First-principles data

With PBEsol+SOC, we obtain for TiNbCo₄Ag₂ (space group P4̄m2, #115) a net magnetic moment μ of 0.1 μB per atom. Calculations on In₆N₄PAs (space group P3m1, #156) (-1% (0001) biaxial strain) with r2SCAN meta-GGA yield a cell parameter a of 3.702 angstrom, a c lattice constant of 18.93 angstrom, a ρ of 6.287 g/cm3, a mean distance to the closest neighbouring atom of 2.230 angstrom, a shortest center-to-vertex distance in the P coordination polyhedron of 2.434 angstrom and a maximum first-shell bond length around phosphorus of 2.567 angstrom. Calculations on K2NiF4-type Ca₂GeO₄ (+0.75% (100) biaxial strain) with HSE06 hybrid DFT yield an E_onset (α = 10 μm⁻¹) of 6.423 eV, a spectral reflectance at 589 nm of 8.649 %, a refractive index n (λ = 589 nm) of 1.833, an extinction coefficient k at 589 nm of 0.000, a refractive index n (λ = 193 nm) of 2.202 and an extinction coefficient k at 193 nm of 0.151. Calculations on PbGeSi (space group P3̄m1, #164) (+2.4% (0001) biaxial strain) with PET-MAD-S 1.6 (machine-learned potential) yield an energy difference ΔE with respect to the unstrained lattice of 9.137 meV atom⁻¹ and an average in-plane stress (tensile positive) of 2.248 GPa.